Simulation summary

1. antiperovskite Sc3InN [Pm-3m], r2SCAN structure: DFT-HSE06 average Fermi velocity 4.23 ×10⁵ m/s
2. alpha-Al2O3 [R-3c, #167], Al-site Ru, with the pure elements as reservoirs: DFT-HSE06 (remark: a hybrid suits this metal reservoir poorly; not checked against measurements) formation energy (EF = Eg/2) 6.39 eV, most stable charge state with the Fermi level at midgap 0.00 e, formation energy at the VBM for charge state +2 2.32 eV, formation energy at the VBM for charge state +1 3.71 eV, formation energy at the VBM for charge state 0 6.39 eV, formation energy at the VBM for charge state -1 10.75 eV
3. deposition of solid Mo from MoCl5 vapor and 5/2 equiv of gaseous Al(CH3)3 with 5/2 Al(CH3)2Cl and 5/2 CH3Cl as gaseous byproducts: CCSD(T) with measured sublimation enthalpies heat of reaction at 298 K (ΔH) -3.29 eV
4. pristine Ru(0001), reaction RuO4 → RuO3* + O* at a full inhibitor layer of hexafluoroacetylacetone (enol) (bound by Hhfac → C5HO2F6* + ½ H2; 2.5 per nm²), 1.57 nm² cell, gas at 10 Pa: transition-state theory on optB88-vdW//r²SCAN+rVV10 (remark: not checked against measurements; from a constrained structure, not a true saddle; its electronic state is in doubt; other bonds change too; the rate leaves out the wait in a deeper state, so may be far too fast; the top may be a constrained point on the way into the layer; with estimated vibrations) base-10 logarithm of the reverse rate coefficient in s⁻¹ at 250 °C -24.9
5. baddeleyite-type HfO2, Hf-site Co, charge -1, spin 2, about C1 symmetry, nucleus: O with 3 Hf at 2.10 to 2.19 Å and 1 Co at 2.31 Å, 2.31 Å from the atom with the most spin: DD-PBE0 on HSE06 geometries ¹⁷O Fermi contact term -7.71 MHz, axial component of the ¹⁷O hyperfine tensor, (A∥ − A_iso)/2 -2.47 MHz, ¹⁷O CQ -1.25 MHz, ∫(ρ↑ − ρ↓) dV over the atom's Voronoi cell 0.046 electrons
6. orthorhombic TiAl2 [Cmmm, #65], 0.2 at.% excess Al, with the a axis shorter than b: r²SCAN + dilute-defect thermodynamics (remark: this method missed its lab check on diffusion in compounds) Q_eff for Al vacancy-mediated diffusion, ∥ b, 300 °C (E_f + Em) 3.90 eV, Q_eff for Al interstitial-mediated diffusion, ∥ b, 300 °C (E_f + Em) 5.40 eV
7. reaction AlH(EtCp)* → AlH* + (EtCp)* on Al-terminated RuAl(100): optB88-vdW//rev-vdW-DF2 (remark: this method puts whole depositions too far uphill) ΔrE for separately adsorbed species -0.08 eV
8. Si-Si scission by OH⁻(aq) (Si model cluster: SiH2(OH)-SiH2OH), 3 further explicit waters, etchant at 1 mol/L, associative path: LC-ωPBE-D3(BJ)/SMD//B3LYP-D4 (remark: this method missed its lab check) complexation free energy at 25 °C (reactant complex minus separated reactants) -13.4 kJ/mol, Gibbs free energy of the first transition state (Si-O bond formation and H transfer) relative to the separated reactants at 25 °C 25.5 kJ/mol, free-energy difference at 25 °C (first intermediate, an adduct, minus separated reactants) 16.0 kJ/mol, ΔG(separated reactants → TS2) for Si–Si bond cleavage at 25 °C 47.7 kJ/mol, G_rel of intermediate 2 after bond scission and attachment of a new group to the center (25 °C, reference: separated reactants) 18.2 kJ/mol, G_rel of the 3rd TS (H transfer, T = 25 °C, zero at separated reactants) 21.6 kJ/mol
9. free pair of neutral helium and argon atoms, lowest electronic state found, relative to the separate atoms: scalar-relativistic ωB97M-V (remark: the same calculation in r2SCAN missed its lab check on noble gases' repulsion below 80 eV) interaction potential at an internuclear distance of 2 Å 0.613 eV, interaction potential at an internuclear distance of 2.2 Å 0.275 eV, interaction potential at an internuclear distance of 2.4 Å 0.118 eV, interaction potential at an internuclear distance of 2.6 Å 0.048 eV, interaction potential at an internuclear distance of 2.8 Å 0.017 eV
10. amorphous Si3N4 with 4.3 NH2 and 4.3 NH per nm², reaction NH2* + Si(OH)(OtBu)3 → C12H27O4Si* + NH3 (Si(OH)(OtBu)3 = tris(tert-butoxy)(hydroxy)silane), 1.16 nm² cell, gas at 10 Pa: transition-state theory on ωB97M-V//r²SCAN+rVV10 (remark: r2SCAN+rVV10 missed its lab check on sticking probabilities; a lower path may exist; crowded by its periodic images; its edge-sharing tetrahedra may be unusually reactive; one patch of a glass that a learned potential made; the slab has a lower form; with estimated vibrations) Arrhenius activation energy of the surface reaction starting from the adsorbed state at 250 °C 1.18 eV, log10[k(250 °C)/s⁻¹] for the adsorbed precursor state reacting -0.2, base-10 logarithm of the reverse rate coefficient in s⁻¹ at 250 °C -0.4, log10 of the reactive sticking probability at 250 °C -6.1
11. a-InGaZnO (In:Ga:Zn = 2:1:1), O atom (bonded to 3 In; 3.04 Å from the defect) at interstitial H (charge -1; as H on metal; nearest metals Ga at 1.8 Å, In at 2.0 Å, Zn at 2.5 Å, In at 3.1 Å and Ga at 3.2 Å): DFT-r2SCAN (remark: such values missed their lab check; a learned potential made the glass; usually not the lowest form at this charge) ¹⁷O NMR quadrupolar coupling parameter C_Q 5.31 MHz, quadrupolar asymmetry parameter ηQ 0.41
12. H–Si(110) (every top-layer Si singly H-terminated), reaction PCl3 → PCl2* + Cl* (opening one of the surface's Si-Si bonds), 1.25 nm² cell, gas at 10 Pa: transition-state theory on optB88-vdW//r²SCAN+rVV10 (remark: r2SCAN+rVV10 missed its lab check on sticking probabilities; with estimated vibrations) log10[k(250 °C)/s⁻¹] for the adsorbed precursor state reacting -7.9
13. the reaction Rh(EtCp)(chd)(g) + 9/4 (CH3)3CNH2(g) → Rh(s) + 79/8 C2H4(g) + 9/4 HCN(g), chd: 1,3-cyclohexadiene: CCSD(T) with measured sublimation enthalpies heat of reaction at 298 K (ΔH) 9.36 eV
14. gaseous AsMePh, name: methyl(phenyl)arsenic: ωB97M-V//ωB97X-D3(BJ) (remark: not checked against measurements) adiabatic ionisation potential (AIP) 7.20 eV
15. oxygen vacancy (V_O) close to the interface between amorphous SiO2 and amorphous InGaZnO4 (model 2), 4.4 Å into the amorphous SiO2 from interface 1, at a site bonded to 2 Si: DFT-HSE06 (remark: one site in one model; a metastable level; this method missed its lab check; includes rebonding) mass-weighted structural difference between the equilibrium geometries in charge states +1 and 0 9.4 amu^½ Å
16. doubly H-occupied O vacancy in amorphous gallium zinc oxide (Ga/Zn = 5/1): DD-PBE0 (remark: a learned potential made the glass; not checked against measurements) site-to-site standard deviation of the lowest H hopping barrier, metal-to-metal hops, q = 0 0.28 eV, std. dev. over sites of the min. single-hop barrier height, 2 H on metals → H on metal + OH, q = 0 0.29 eV, standard deviation σ over sites of the smallest single-jump barrier from two H on metal atoms to molecular H2 in the 0 charge state 0.28 eV
17. free pair of neutral oxygen and platinum atoms, lowest electronic state found, head-on collision, by centre-of-mass energy: scalar-relativistic Hartree-Fock (remark: not checked against measurements; lacks spin-orbit coupling, which matters here) internuclear separation at closest approach for E = 3 eV 1.431 angstrom, internuclear separation at closest approach for E = 10 eV 1.284 angstrom, internuclear separation at closest approach for E = 30 eV 1.111 angstrom, internuclear separation at closest approach for E = 100 eV 0.888 angstrom
18. reaction N2* → 2 N* on Ni-terminated δ-Ni2Si(100) (axes b < a < c): r²SCAN+rVV10//rev-vdW-DF2 (remark: the same calculation in rev-vdW-DF2 missed its lab check; a much lower path may exist) ETS − EIS, with the adsorbed reactant as initial state 2.54 eV, energy of the activated complex relative to the reactant in the gas phase 1.52 eV
19. hydroxyl-terminated MgO(111) with 13.1 bridging OH groups per square nanometer, S atom (in CH3O3S; bonded to 3 O and C) of the adsorbed product of the step OH* + MeSO3H → O3SMe* + H2O, coverage 1.09 per nm²: r²SCAN ΔSCF on r²SCAN+rVV10 geometries (remark: its lab check passed, but had no case like this; the product may have lower forms) S 2p3/2 BE (vs. E_vac of the adsorbate-free surface, one-point calibration to experiment) 171.69 eV
20. aqueous cleavage of the Si-H bond of Si(SiH3)(NH2)(OH)-H (a cluster model of silicon with nitrogen) by HF2⁻, 3 further explicit waters, etchant at 1 mol/L, associative path: r²SCAN-D4/SMD//B3LYP-D4 (remark: this method missed its lab check) complexation free energy at 25 °C (reactant complex minus separated reactants) 14.8 kJ/mol, activation free energy from the separated reactants to the first transition state (Si–F bond formation) at 25 °C 29.5 kJ/mol, free-energy difference at 25 °C (first intermediate, an adduct, minus separated reactants) -30.9 kJ/mol, ΔG‡ of TS2 (Si–O bond making with H transfer, 25 °C) measured from the separated reactants 45.5 kJ/mol, free energy of intermediate 2 (an adduct) with respect to the isolated reactants at 25 °C 5.8 kJ/mol, Gibbs energy of the third transition state relative to the separated reactants (Si-H breaks and H transfer, 25 °C) 22.4 kJ/mol
21. cubic Ag2Na [Fd-3m, #227], r2SCAN structure: r²SCAN + Boltzmann transport with a constant mean free path (remark: this method missed its lab check) ordinary RH (295 K, B → 0) -1.71 ×10⁻¹⁰ m³/C
22. Ta(CH3)2* → Ta(CH3)* + CH3* on the N-terminated ε-TaN(10-11) surface: rev-vdW-DF2 (remark: this method missed its lab check) ETS − EIS, with the adsorbed reactant as initial state 0.72 eV
23. a free-standing (0001) film of 2 cation layers cut from wurtzite (P63mc) GaN, 2×2 cell, with 3 × (F⁻ added on the positive face and H⁺ added on the negative face) per 35 Å² cell: r²SCAN+rVV10 (remark: not checked against measurements) average metal–fluorine bond distance for F bonded to 2 cations at the positively poled surface 2.08 angstrom, avg. Bader charge of F (CN = 2, +P surface) -0.77 e, average metal–nitrogen bond distance for N bonded to 4 cations at the positively poled surface 1.96 angstrom, avg. Bader charge of N (CN = 4, +P surface) -1.59 e
24. amorphous MoO3 with 4.1 OH/nm² (model of the native oxide on Mo), reaction RuO4 → RuO4 (which only trades O with the surface, and is left with no bond to it), 1.46 nm² cell, gas at 10 Pa: transition-state theory on rev-vdW-DF2//r²SCAN+rVV10 (remark: this method missed its lab check on sticking probabilities; a product has no bond to the surface, and might desorb; an upper limit; from a constrained structure, not a true saddle; one patch of a glass that a learned potential made; with estimated vibrations) base-10 logarithm of the reverse rate coefficient in s⁻¹ at 250 °C 3.4
25. gas-phase dissociative ionization e⁻ + BF3(NHMe2) → BF2(NHMe2)⁺ + F + 2 e⁻: CCSD(T)//ωB97X-D3(BJ) (remark: not checked against measurements) thermodynamic threshold energy at 0 K 12.33 eV
26. the reaction SiH3* → SiH2* + H* on Si-terminated NiSi2(111): rev-vdW-DF2 d(Si–H) at the transition state for the bond being cleaved 1.59 angstrom, abs(ν_imag) at the TS, rigid slab 369 cm⁻¹, net adsorbate charge at the transition state from Bader analysis 0.02 e, ZPE difference between transition state and initial state -0.05 eV
27. a-InGaZnO (In:Ga:Zn = 3:1:1), O atom (bonded to 1 In, 2 Ga and 1 Zn at 1.87 to 2.32 Å), defect-free, quenched sample 4: r²SCAN with semicore states (remark: such values missed their lab check; a learned potential made the glass) ¹⁷O NMR quadrupolar coupling parameter C_Q -2.05 MHz
28. AlN, N-site C, net spin 0 μB at charge +5 and 1 μB at charge +4, in a metastable form at charge +4: DD-r²SCAN (remark: it has rearranged away from the named sites; an unsure charge correction) generalised configuration coordinate offset ΔQ between the +5 and +4 charge states 2.42 amu^½ Å, maximum atomic displacement between charge states +5 and +4 0.29 angstrom
29. Ta_W–V_Se complex in free-standing monolayer 2H-WSe2: r²SCAN+rVV10 (remark: not checked against measurements) complex binding energy (isolated defects minus complex) for neutral pair from neutral constituents 0.07 eV
30. the aqueous equilibrium [Cu(H3SiO4)(H2O)5]⁺ + H3SiO4⁻ ⇌ [Cu(H3SiO4)2(H2O)4] + H2O, ligand, in any protonation state: silicate: ωB97M-V/C-PCM//B3LYP-D4 with no outer waters (remark: the same calculation in ωB97M-V/SMD missed its lab check) base-10 logarithm of the binding constant K at 25 °C 13.1
31. amorphous SiOCN with 11 at.% H (Si40O40N18C10H14 model), reaction Si-O + NH3 → Si-NH2 + H-O of one molecule with one Si-O bond, at one 1.64 Å bond picked as typical, with the attacked Si bonded to 4 O, and the leaving O to 2 Si at an angle of 114° to the bond, in the product: r²SCAN+rVV10 (remark: the glass is a bond-switching model) distance between the attacked Si and the leaving O 3.24 angstrom, Si···N separation of the attacked centre and the guest molecule's N 1.73 angstrom, N–H distance (N from the molecule, H the transferred atom) 1.52 angstrom, distance of the transferred hydrogen atom from the leaving oxygen atom 1.01 angstrom
32. electron-induced dipolar dissociation of gaseous TiH3Cl into H⁻ and rearranged TiH2Cl⁺: r²SCAN-D4//ωB97X-D3(BJ) (remark: not checked against measurements) thermodynamic threshold energy at 0 K 9.25 eV